rhombohedral CaZrNi₂Sb₂ [R3m] / r2SCAN / calculated direct band gap 0.885 eV
rhombohedral Pd₃Pb₄ [R3̄m] / HSE06 / calculated electronic band gap 0.0 eV